DFT results

detailed balance with unit sticking on r²SCAN+rVV10//rev-vdW-DF2 gives adsorbed MoOI4 on the Mo–Si-terminated t-MoSi2(110) surface (t = tetragonal) (remark: the same calculation in rev-vdW-DF2 missed its lab check on binding energies) a log10 of the desorption rate constant in s⁻¹ (200 °C) of -52.5, a log10 of the desorption rate constant in s⁻¹ (300 °C) of -40.1 and a log10 of the desorption rate constant in s⁻¹ (400 °C) of -31.3.
r²SCAN on HSE06 geometries predicts that the fluorine-oxygen pair (F_i–O_i) in 4H-SiC (4H polytype, charge 0, spin 1/2, about Cs symmetry, nucleus: F with 2 Si at 1.80 to 2.06 Å, part of the defect, 2.09 Å from the atom with the most spin) (remark: this charge is never the stable one; in a test radical the isotropic part was over 25% off the all-electron value) has an isotropic ¹⁹F hyperfine coupling a of 194 MHz and an axial ¹⁹F hyperfine coupling b (A∥ = a + 2b) of 67.1 MHz.
RPBE on rescaled PBEsol geometries predicts that a free-standing (0001) slab, 0.79 nm thick, of Co (space group #194) (4-layer slab) (remark: a lower magnetic state may have been missed) has a largest atomic magnetic moment of 1.76 μB, a lowest atomic magnetic moment (negative if opposed to the largest) of 1.71 μB and a net sum of the atomic magnetic moments (per 4-atom cell) of 6.94 μB.
r²SCAN+rVV10 predicts that benzene adsorbed on bare Cu2O(111) (non-dissociative adsorption, θ = 0.81 nm⁻²) has a shortest bond from adsorbate C to surface Cu of 2.12 Å and a largest change in C-C bond length on adsorption of 0.024 Å.
PBE0-D3(BJ)/SMD//B3LYP-D4 predicts that the aqueous oxidation of the Si-P bond of SiH2(OH)-PH2 (a cluster model of phosphorus-doped silicon) by peracetic acid (3 further explicit waters, etchant at 1 mol/L, multistep oxidation) (remark: this method missed its lab check) has a Gibbs energy of the fourth transition state relative to the separated reactants (Si-O forms, 25 °C) of -285.5 kJ/mol, a Gibbs energy of the fourth intermediate relative to the separated reactants (adduct after the oxidant has split, 25 °C) of -305.7 kJ/mol and a Gibbs energy of the product complex relative to the separated reactants (25 °C) of -389.9 kJ/mol.
PBEsol ΔSCF on r²SCAN geometries gives the mean line of the regular Al atoms 3 to 5.5 Å from the metal in the amorphous Al2O3 in a stack of metal-insulator-metal structure with Ru(0001) electrodes and an amorphous Al2O3 dielectric (remark: one small model of the interface; the stack has a lower, rebuilt form; the oxide's binding energies are probably too high) a core-level Al 2p binding energy (from the Fermi level, calibrated to one measured line) of 74.75 eV.
LAK on r²SCAN geometries gives a Ga atom (bonded to 4 O; 3.97 Å from the defect) at interstitial H (charge +1; as a hydroxyl; nearest metals Zn at 2.3 Å, Ga at 2.4 Å, Zn at 2.6 Å, Zn at 2.8 Å and Ga at 3.1 Å) in amorphous oxide of Ga and Zn in the atomic ratio 2:1 (remark: such values missed their lab check; a learned potential made the glass) a quadrupole coupling C_Q of ⁷¹Ga of 14.8 MHz.
r²SCAN with semicore states predicts that an O atom (bonded to 3 In at 2.05 to 2.08 Å) in a-In–Ga–Zn–O with cation ratio In:Ga:Zn = 10:1:1 (defect-free, melt-quenched sample 4) (remark: such values missed their lab check; a learned potential made the glass) has a quadrupole coupling C_Q of ¹⁷O of 4.99 MHz.